Computed values

Compound  Space group  Case  Theory  N(E) within ~0.2 eV of EF [states/eV per atom]
dititanium nitride  #63  -  LDA  0.490
Sc3Al4Ge2  #189  at the lattice parameters of Y3Al4Ge2  GGA-PBEsol  0.584